{"compound": "amorphous InGaZnO4 of low density (5.24 g/cm³)", "system": "O atom (bonded to 2 Ga and 1 Zn; to 3 Ga and 1 Zn without the defect; 2.76 Å from the defect) at interstitial H (charge -1; as H on metal; nearest metals Ga at 1.6 Å, In at 2.7 Å, Ga at 2.7 Å, Ga at 2.9 Å and Zn at 2.9 Å)", "method": "r²SCAN", "remark": "such values missed their lab check; a learned potential made the glass; usually not the lowest form at this charge; the sign means little, as η is near 1", "nuclear quadrupole coupling constant C_Q of ¹⁷O [MHz]": -3.48, "electric field gradient asymmetry parameter": 0.98}
{"compound": "the first transition state in the aqueous cleavage of the Si-Ge bond of Si(GeH3)2F-GeH3 (a cluster model of SiGe) by HF", "system": "3 further explicit waters, etchant at 1 mol/L, associative path; at this point: Si-F forms and 2 H transfers", "method": "ωB97M-V/SMD//B3LYP-D4", "Wiberg bond order between the central Si and the leaving Ge": 0.96, "IAO charge on the central Si atom [e]": 0.69, "IAO charge on the leaving Ge [e]": 0.22, "Wiberg bond index (WBI) for the incipient Si–F bond": 0.17}
{"compound": "the reaction SiClI2* → SiI2* + Cl* on Si-terminated ZrSi2(021) (axes c < a < b)", "method": "r2SCAN+rVV10//rev-vdW-DF2", "remark": "not checked against measurements", "reaction energy with each species adsorbed separately [eV]": -0.77}
{"compound": "amorphous SiO2 with 4.1 OH per nm²", "system": "reaction O-H* + HfCp(OMe)3 → O-Hf(C5H5)(OMe)2* + MeOH (HfCp(OMe)3 = (cyclopentadienyl)trimethoxohafnium) at a full inhibitor layer of bis(dimethylamino)dimethylsilane (bound by SiMe2(NMe2)2 + H* → SiC4H12N* + C2H7N; 2.1 per nm²), less one molecule per cell,, 1.45 nm² cell, gas at 10 Pa", "method": "transition-state theory on HSE06-D3(BJ)//r2SCAN+rVV10", "remark": "not checked against measurements; one patch of a glass that a learned potential made; the reference layer relaxed to a lower form; the slab has a lower form; with estimated vibrations", "log₁₀ of the net reaction rate per surface site (s⁻¹) at 150 °C, side reactions ignored": 1.7, "log₁₀ of the net reaction rate per surface site (s⁻¹) at 250 °C, side reactions ignored": 0.4, "log₁₀ of the net reaction rate per surface site (s⁻¹) at 350 °C, side reactions ignored": -0.5}